Calculated properties

| formula | system | method | remark | result |
|---|---|---|---|---|
| NH$_{2}$/fluorinated m-HfO$_{2}$($\bar{1}$11) (18.3 F nm⁻²) | undissociated, 0.76 molecules/nm² | rev-vdW-DF2//r2SCAN+rVV10 | not checked against measurements; the surface is metastable, as it has a lower form; a bond of the surface opens | adsorption energy, defined as E(adsorbate/surface) − E(surface) − E(free adsorbate) -1.04 eV |
| Hf(NEtMe)4 adsorbed on hydroxylated monoclinic ZrO2(-111), with 4.5 bridging OH per nm² | coverage 0.75 per nm², reacted: HfC12H33N4 (with H from the surface, on O and Zr) | rev-vdW-DF2//r2SCAN+rVV10 | not checked against measurements; other products may be lower | E$_{ads}$ for reactive adsorption from the gas phase (negative if exothermic) -2.04 eV |
| perovskite SrTiO3 | (110) film at +0.5% biaxial strain, space group Cc, pseudocubic axes a ≤ b, single domain at 0 K and fixed strain | DFT (LDA) | the same calculation in r2SCAN+rVV10 missed its lab check; functionals disagree on how polar it is; seems to include a switch that may be irreversible; the cell is polar, so this may be a frozen ferroelectric's response; its symmetry isn't settled; omits the quantum motion that keeps real SrTiO3 non-polar | cross-plane relative permittivity ε$_{r}$ from the D–E chord between ±1 MV/cm 244; polarisation response to a 1 MV/cm field normal to the film, in the less polarisable sense 19.14 μC/cm2; energy-storage density W at 1 MV/cm normal to the film in the stiffer sense 5.74 J/cm³ |
| single Co adatom on Co(0001) at −3% biaxial strain | - | r2SCAN+rVV10 | not checked against measurements | E$_{d}$ (hopping, easiest direction) 0.048 eV |